Crystal	Space group	System	observed	Method	Remark	Result
Cu11O5	P-1	-	-	DFT-r2SCAN	-	net magnetic moment μ 0.01 μ_B/atom
(1 1 1) Fe3GeH surface	Pm-3m	-	-	DFT-r2SCAN	-	WF 4.56 eV
RuNiCl6	R3	-	-	r2SCAN+U+rVV10	-	maximum magnetic moment on an individual atom 1.64 μB; J_s 0.00 T; magnetic energy difference ΔE = E_other − E_FM (lowest-energy other order) -20 meV per magnetic atom
MoFeBi2O7	Cc	-	-	r2SCAN+rVV10	-	maximum magnetic moment on an individual atom 3.82 μB; J_s 0.00 T; magnetic energy difference ΔE = E_other − E_FM (lowest-energy other order) -52 meV per magnetic atom
copper(II) molybdate	C2/c	-	-	a test of r2SCAN+U's magnetic order (no splitting calculated)	not an altermagnet	average altermagnetic spin splitting (HSE06) 0.000 eV
trifluoroborane	P21/c	-	-	G0W0 from r2SCAN	-	minimum vertical band gap from one-shot GW with spin-orbit coupling 14.58 eV; calculated direct QP gap minus fundamental QP gap (G_0W_0, SOC included) 0.11 eV
(1 0 0) bilayer ruthenate Ca3Ru2O7 surface	-	-	-	DFT-r2SCAN	-	WF 2.58 eV
Al2Co3Mn	P4/mmm	-	-	DFT-r2SCAN	-	maximum magnetic moment on an individual atom 3.17 μB; J_s 0.00 T; magnitude of the spin polarisation of the Fermi-level density of states 0.00 %; magnetic energy difference ΔE = E_other − E_FM (lowest-energy other order) -5 meV per magnetic atom
Mo3GaN5	P21/m	-	-	DFT-r2SCAN	-	maximum magnetic moment on an individual atom 0.66 μB; J_s 0.00 T; magnitude of the spin polarisation of the Fermi-level density of states 0.00 %; magnetic energy difference ΔE = E_other − E_FM (lowest-energy other order) -116 meV per magnetic atom
La4SbO4I	C2/m	-	-	r2SCAN+D4	-	cell volume per atom 22.6 Å³/atom
SnMn3	Pmmn	-	SnMn3 (phase not stated): ordered moment 3 μB (for Mn, approximate, non-collinear 120 degree order)	r2SCAN+rVV10	-	maximum magnetic moment on an individual atom 3.96 μB; J_s 0.56 T; magnitude of the spin polarisation of the Fermi-level density of states 66 %; magnetic energy difference ΔE = E_other − E_FM (lowest-energy other order) -36.2 meV per magnetic atom
PtFr2Sb2	Cmcm	-	-	G0W0 with spin-orbit coupling	-	calculated bandgap energy 1.25 eV
NbCa3O6	P21	-	-	DFT-r2SCAN	the magnetic order is undecided	net magnetic moment μ 0.10 μ_B/atom
Bi2NiSiS6	Pnma	-	-	r2SCAN+rVV10	-	cell volume per atom 24.2 Å³/atom
(0 0 1) SnGeS3 surface	C2/m	-	-	r2SCAN+rVV10	-	surface formation energy 0.09 J m⁻²
FeHfAs2	Pnma	NSP calculation	-	r2SCAN+rVV10	-	formation enthalpy -0.30 eV/atom